Compound & Space group & Method & K0 [GPa] \\
\hline
Pr2Fe3CuB4 & C222 & GGA-PBEsol & 117 \\
intermetallic Y3Zn2 & No. 65 & PET-OMAD-S (machine-learned potential) & 48 \\
intermetallic ZrCrAu8 & No. 83 & PET-OMat-S (machine-learned potential) & 116 \\
Rh2LaB2N & No. 139 & PET-OMAD-S (machine-learned potential) & 189 \\
Mo2WSTe3Se2 & No. 8 & rVV10 & 42 \\
cobalt aluminum germanide (Co2Al2Ge) & No. 164 & GGA-PBEsol & 163 \\
gallium tin bismuth selenide (Ga4SnBi2Se) & No. 121 & GGA-PBEsol & 44 \\
Ga2CuLiSe2S2 & No. 5 & GGA-PBEsol & 60 \\
iron cobalt germanide (Fe2Co3Ge) & No. 164 & HSE & 190 \\
InGa4As5 & I-4 & GFN1-xTB (tight binding) & 60 \\
copper tantalum niobium oxide (Cu4Ta3NbO12) & No. 5 & MACE-MPA-0 (machine-learned potential) & 57 \\
intermetallic Nb3Mo5 & No. 229 & r²SCAN & 238 \\
magnesium gallium selenide (MgGa2Se4) & No. 111 & LDA & 45 \\
Cd3In2GaP3Se3 & Cm & GGA-PBEsol & 61 \\
Hg4SSe2Te & P3m1 & PET-OMat-S (machine-learned potential) & 40 \\
V2Ni4Al3Ga3 & I4/mmm & PET-OMat-S (machine-learned potential) & 150 \\